{"compound": "C22H16CuN10O6", "space_group": "P-1", "method": "r2SCAN+rVV10", "nearest neighbours (C–H) [Å]": 1.08, "nearest neighbours (O–N) [Å]": 1.24, "nearest neighbours (N–N) [Å]": 1.31, "nearest neighbours (C–N) [Å]": 1.33, "nearest neighbours (Cu–N) [Å]": 2.00}
{"compound": "Nb2Mn3Fe", "space_group": "P6_3/mmc", "method": "r²SCAN", "remark": "metallic, and in good metals electrons carry most of the heat", "bulk over shear modulus": 1.45, "longitudinal sound speed [km/s]": 5.75, "transverse sound speed [km/s]": 3.45, "mean sound speed [km/s]": 3.81, "Debye temperature [K]": 472, "minimum lattice thermal conductivity [W/(m K)]": 1.2}
{"compound": "double perovskite Nd2MgTiO6", "method": "r²SCAN", "quadrupole coupling size (Ti) [MHz]": 5.56, "highest NQR line (Ti) [MHz]": 1.11}
{"compound": "TaFe4Rh", "space_group": "F-43m", "method": "r²SCAN", "volume [Å³ per atom]": 13}
{"compound": "Zr3TiSb2P2", "space_group": "P3m1", "method": "r²SCAN", "interband ε2 (3 eV)": 19, "interband ε2 (5 eV)": 9.0}
{"compound": "Ca6RhBi2", "space_group": "P-62m", "method": "r2SCAN+rVV10", "resistivity times mean free path along worst axis [×10⁻¹⁶ Ω m²]": 178, "spin polarisation of current [%]": -31}
{"compound": "Cs2K2CdAs2", "space_group": "R-3m", "method": "r2SCAN+rVV10", "hole mass (in the ab plane) [m_e]": 2.0, "hole mass (along c) [m_e]": 1.1}
{"compound": "Co3Si", "space_group": "Pnma", "method": "r²SCAN", "plasma frequency [eV]": 2.20, "rms Fermi velocity [×10⁵ m/s]": 1.82, "resistivity times mean free path [×10⁻¹⁶ Ω m²]": 19.9, "lowest plasma frequency [eV]": 1.61, "highest plasma frequency [eV]": 2.52, "resistivity times mean free path along best axis [×10⁻¹⁶ Ω m²]": 15.6}
{"compound": "TiW4B6", "space_group": "Cmmm", "method": "r²SCAN", "remark": "metallic, and in good metals electrons carry most of the heat", "bulk over shear modulus": 1.51, "longitudinal sound speed [km/s]": 6.98, "transverse sound speed [km/s]": 4.14, "mean sound speed [km/s]": 4.58, "Debye temperature [K]": 637, "minimum lattice thermal conductivity [W/(m K)]": 1.9}
{"compound": "LiHgPu2O8", "space_group": "Cmmm", "method": "r2SCAN+U", "energy above hull [meV/atom]": 127, "density [g/cm³]": 8.19}
{"compound": "Hf2GaAs3", "space_group": "P-4m2", "method": "r²SCAN", "reflectance (450 nm) [%]": 46, "reflectance (550 nm) [%]": 40, "reflectance (633 nm) [%]": 42, "reflectance (650 nm) [%]": 42}
{"compound": "BaTe2O6", "space_group": "Cmcm", "method": "HSE06", "calculated band gap [eV]": 3.3}
{"compound": "La2Ta2O7F2", "space_group": "C2/m", "method": "r²SCAN", "nearest neighbours (Ta–O) [Å]": 1.90, "nearest neighbours (La–O) [Å]": 2.40, "nearest neighbours (La–F) [Å]": 2.49}
{"compound": "RhIr2Pd", "space_group": "R-3m", "method": "r²SCAN", "reflectance (450 nm) [%]": 74, "reflectance (550 nm) [%]": 78, "reflectance (633 nm) [%]": 79, "reflectance (650 nm) [%]": 80}
{"compound": "Y2Ga2Sn", "space_group": "P4/mbm", "method": "r²SCAN", "volume [Å³ per atom]": 23}
{"compound": "LaIrPdAs2", "space_group": "P4/nmm", "method": "r²SCAN", "states at Fermi level with spin-orbit coupling [per eV per atom]": 0.39}